Simulation summary

r2SCAN gives La2RhCo3As4 (P-4m2, tetragonal) an elastic modulus C13 of 96.40 GPa, an elastic modulus C33 of 218.3 GPa, an elastic modulus C44 of 80.10 GPa, a maximum spin magnetic moment on a single atom of 1.370 Bohr magnetons and a Poisson's ratio (Hill) of 0.283.
PBEsol predicts that Sc2GeTe (R3m, rhombohedral) has an elastic modulus C13 of 57.39 GPa, an elastic modulus C33 of 110.7 GPa, an elastic modulus C44 of 48.64 GPa, a Poisson's ratio (Hill) of 0.293, a speed of sound (longitudinal, polycrystalline) of 4.749 km s⁻¹ and a transverse wave speed cT in a polycrystalline solid of 2.571 km s⁻¹.
PBEsol predicts that NaLiTe (P-62m) has an elastic modulus C13 of 14.90 GPa, an elastic modulus C33 of 54.06 GPa, an elastic modulus C44 of 17.92 GPa and a Poisson's ratio (Hill) of 0.225.
PBEsol gives SrBeAsH (P3m1, trigonal) an elastic modulus C13 of 28.60 GPa, an elastic modulus C33 of 96.74 GPa, an elastic modulus C44 of 54.93 GPa, a Poisson's ratio (Hill) of 0.176, a speed of sound (longitudinal, polycrystalline) of 5.409 km s⁻¹ and a transverse wave speed cT in a polycrystalline solid of 3.393 km s⁻¹.
PBEsol gives Zn2GeTe4 (I-42m, tetragonal) an elastic modulus C13 of 27.41 GPa, an elastic modulus C33 of 50.17 GPa, an elastic modulus C44 of 27.91 GPa, a Poisson's ratio (Hill) of 0.256, a speed of sound (longitudinal, polycrystalline) of 3.133 km s⁻¹ and a transverse wave speed cT in a polycrystalline solid of 1.794 km s⁻¹.
PBEsol gives CsRbCd2P2 (P-3m1) an elastic modulus C13 of 9.91 GPa, an elastic modulus C33 of 40.38 GPa, an elastic modulus C44 of 13.73 GPa, a Poisson's ratio (Hill) of 0.238, a speed of sound (longitudinal, polycrystalline) of 3.595 km s⁻¹ and a transverse wave speed cT in a polycrystalline solid of 2.106 km s⁻¹.
PBEsol predicts that YNiP2 (I-4m2, tetragonal) has an elastic modulus C13 of 84.86 GPa, an elastic modulus C33 of 229.7 GPa, an elastic modulus C44 of 104.1 GPa, a Poisson's ratio (Hill) of 0.233, a speed of sound (longitudinal, polycrystalline) of 6.805 km s⁻¹ and a transverse wave speed cT in a polycrystalline solid of 4.015 km s⁻¹.
PBEsol predicts that ordered Cd0.6Zn0.4Te (I-4m2, tetragonal) has an elastic modulus C13 of 37.53 GPa, an elastic modulus C33 of 60.03 GPa, an elastic modulus C44 of 23.16 GPa, a Poisson's ratio (Hill) of 0.330, a speed of sound (longitudinal, polycrystalline) of 3.403 km s⁻¹ and a transverse wave speed cT in a polycrystalline solid of 1.716 km s⁻¹.
PBEsol predicts that BaMgAsH (P4/nmm) has an elastic modulus C13 of 27.91 GPa, an elastic modulus C33 of 40.27 GPa, an elastic modulus C44 of 30.98 GPa, a Poisson's ratio (Hill) of 0.225, a speed of sound (longitudinal, polycrystalline) of 4.088 km s⁻¹ and a transverse wave speed cT in a polycrystalline solid of 2.434 km s⁻¹.
PBEsol gives GaNbO4 (I41md, tetragonal) an elastic modulus C13 of 156.4 GPa, an elastic modulus C33 of 393.0 GPa, an elastic modulus C44 of 73.59 GPa, a Poisson's ratio (Hill) of 0.322, a speed of sound (longitudinal, polycrystalline) of 7.523 km s⁻¹ and a transverse wave speed cT in a polycrystalline solid of 3.858 km s⁻¹.
PBEsol gives In2CrAlO6 (R3, rhombohedral) an elastic modulus C13 of 116.5 GPa, an elastic modulus C33 of 229.2 GPa, an elastic modulus C44 of 95.17 GPa, a maximum spin magnetic moment on a single atom of 2.495 Bohr magnetons and a Poisson's ratio (Hill) of 0.287.
PBEsol predicts that La3Cu (P4/mmm, tetragonal) has an elastic modulus C13 of 23.32 GPa, an elastic modulus C33 of 40.02 GPa, an elastic modulus C44 of 28.23 GPa, a Poisson's ratio (Hill) of 0.234, a speed of sound (longitudinal, polycrystalline) of 2.937 km s⁻¹ and a transverse wave speed cT in a polycrystalline solid of 1.732 km s⁻¹.
PBEsol gives Mn2Fe3Pd3Ni2 (P4mm, tetragonal) (remark: not the ground state) an elastic modulus C13 of 158.2 GPa, an elastic modulus C33 of 251.5 GPa, an elastic modulus C44 of 106.6 GPa, a maximum spin magnetic moment on a single atom of 3.699 Bohr magnetons, a Poisson's ratio (Hill) of 0.315 and a speed of sound (longitudinal, polycrystalline) of 5.487 km s⁻¹.
PBEsol gives W2RuPt (I4/mmm, tetragonal) an elastic modulus C13 of 218.0 GPa, an elastic modulus C33 of 569.2 GPa, an elastic modulus C44 of 220.1 GPa, a Poisson's ratio (Hill) of 0.273, a speed of sound (longitudinal, polycrystalline) of 5.531 km s⁻¹ and a transverse wave speed cT in a polycrystalline solid of 3.090 km s⁻¹.
PBEsol gives Zr2ZnIn (P4/mmm, tetragonal) an elastic modulus C13 of 87.76 GPa, an elastic modulus C33 of 148.8 GPa, an elastic modulus C44 of 77.05 GPa, a Poisson's ratio (Hill) of 0.312, a speed of sound (longitudinal, polycrystalline) of 4.669 km s⁻¹ and a transverse wave speed cT in a polycrystalline solid of 2.440 km s⁻¹.
PBEsol gives Ta5Fe (P4/mmm) an elastic modulus C13 of 165.7 GPa, an elastic modulus C33 of 297.5 GPa, an elastic modulus C44 of 73.07 GPa, a maximum spin magnetic moment on a single atom of 0.805 Bohr magnetons, a Poisson's ratio (Hill) of 0.353 and a speed of sound (longitudinal, polycrystalline) of 4.365 km s⁻¹.
PBEsol predicts that BaPdZnAl (R3m) has an elastic modulus C13 of 19.93 GPa, an elastic modulus C33 of 80.63 GPa, an elastic modulus C44 of 8.49 GPa, a Poisson's ratio (Hill) of 0.336, a speed of sound (longitudinal, polycrystalline) of 3.710 km s⁻¹ and a transverse wave speed cT in a polycrystalline solid of 1.842 km s⁻¹.
PBEsol predicts that Co3PdNi2 (P3m1, trigonal) has an elastic modulus C13 of 125.0 GPa, an elastic modulus C33 of 419.4 GPa, an elastic modulus C44 of 92.62 GPa, a maximum spin magnetic moment on a single atom of 1.810 Bohr magnetons, a Poisson's ratio (Hill) of 0.292 and a speed of sound (longitudinal, polycrystalline) of 6.151 km s⁻¹.
r2SCAN predicts that BaLa2Co (R3m, rhombohedral) has an elastic modulus C13 of 10.91 GPa, an elastic modulus C33 of 27.29 GPa, an elastic modulus C44 of 5.28 GPa, a Poisson's ratio (Hill) of 0.387, a speed of sound (longitudinal, polycrystalline) of 2.259 km s⁻¹ and a transverse wave speed cT in a polycrystalline solid of 0.972 km s⁻¹.
PBEsol gives ordered Sr0.8Ca0.2O (I4/m, tetragonal) an elastic modulus C13 of 50.31 GPa, an elastic modulus C33 of 188.4 GPa, an elastic modulus C44 of 57.45 GPa, a Poisson's ratio (Hill) of 0.236, a speed of sound (longitudinal, polycrystalline) of 6.096 km s⁻¹ and a transverse wave speed cT in a polycrystalline solid of 3.585 km s⁻¹.
rVV10 predicts that CdAt2 (R-3m, rhombohedral) has an elastic modulus C13 of 12.42 GPa, an elastic modulus C33 of 28.02 GPa, an elastic modulus C44 of 5.83 GPa and a Poisson's ratio (Hill) of 0.323.
r2SCAN gives TiZr2Ga2 (P4/mbm) an elastic modulus C13 of 87.06 GPa, an elastic modulus C33 of 181.6 GPa, an elastic modulus C44 of 104.9 GPa, a maximum spin magnetic moment on a single atom of 1.237 Bohr magnetons, a Poisson's ratio (Hill) of 0.226 and a speed of sound (longitudinal, polycrystalline) of 5.931 km s⁻¹.
PBEsol predicts that TiTaIr2 (P4/mmm, tetragonal) has an elastic modulus C13 of 219.9 GPa, an elastic modulus C33 of 407.0 GPa, an elastic modulus C44 of 118.1 GPa, a Poisson's ratio (Hill) of 0.327, a speed of sound (longitudinal, polycrystalline) of 4.996 km s⁻¹ and a transverse wave speed cT in a polycrystalline solid of 2.534 km s⁻¹.
PBEsol predicts that MgY2Ag (P4/mmm, tetragonal) has an elastic modulus C13 of 40.73 GPa, an elastic modulus C33 of 68.43 GPa, an elastic modulus C44 of 35.71 GPa, a Poisson's ratio (Hill) of 0.280, a speed of sound (longitudinal, polycrystalline) of 4.193 km s⁻¹ and a transverse wave speed cT in a polycrystalline solid of 2.317 km s⁻¹.
PBEsol gives Ru2CoNi3 (P3m1, trigonal) an elastic modulus C13 of 155.3 GPa, an elastic modulus C33 of 427.0 GPa, an elastic modulus C44 of 89.02 GPa, a maximum spin magnetic moment on a single atom of 1.500 Bohr magnetons, a Poisson's ratio (Hill) of 0.313 and a speed of sound (longitudinal, polycrystalline) of 6.173 km s⁻¹.
PBEsol predicts that CdSnS2 (P63mc, hexagonal) has an elastic modulus C13 of 26.45 GPa, an elastic modulus C33 of 92.82 GPa, an elastic modulus C44 of 9.12 GPa, a Poisson's ratio (Hill) of 0.376, a speed of sound (longitudinal, polycrystalline) of 3.387 km s⁻¹ and a transverse wave speed cT in a polycrystalline solid of 1.510 km s⁻¹.
PBEsol gives WCo8 (I4/mmm) an elastic modulus C13 of 210.4 GPa, an elastic modulus C33 of 359.7 GPa, an elastic modulus C44 of 180.8 GPa, a maximum spin magnetic moment on a single atom of 1.287 Bohr magnetons, a Poisson's ratio (Hill) of 0.290 and a speed of sound (longitudinal, polycrystalline) of 6.154 km s⁻¹.
PBEsol predicts that MnFe6Pt2Ni (P4mm) (remark: doubtful) has an elastic modulus C13 of 182.3 GPa, an elastic modulus C33 of 240.6 GPa, an elastic modulus C44 of 134.3 GPa, a maximum spin magnetic moment on a single atom of 2.863 Bohr magnetons and a Poisson's ratio (Hill) of 0.310.
PBEsol gives FrK2CrO4 (I-42m) an elastic modulus C13 of 26.12 GPa, an elastic modulus C33 of 42.04 GPa, an elastic modulus C44 of 9.95 GPa, a maximum spin magnetic moment on a single atom of 0.761 Bohr magnetons, a Poisson's ratio (Hill) of 0.363 and a speed of sound (longitudinal, polycrystalline) of 3.375 km s⁻¹.
PBEsol+D3 predicts that Sb2S2Te (R-3m, rhombohedral) (remark: doubtful: it relaxed to a cell whose proportions differ from the given one's by over 8%) has an elastic modulus C13 of 36.94 GPa, an elastic modulus C33 of 70.31 GPa, an elastic modulus C44 of 49.42 GPa and a Poisson's ratio (Hill) of 0.253.
rVV10 predicts that CoTeS (P3m1) has an elastic modulus C13 of 39.44 GPa, an elastic modulus C33 of 47.35 GPa, an elastic modulus C44 of 13.09 GPa and a Poisson's ratio (Hill) of 0.334.
PBEsol gives IrCo2Ni (P4/mmm, tetragonal) an elastic modulus C13 of 184.6 GPa, an elastic modulus C33 of 350.7 GPa, an elastic modulus C44 of 171.3 GPa, a maximum spin magnetic moment on a single atom of 1.552 Bohr magnetons and a Poisson's ratio (Hill) of 0.270.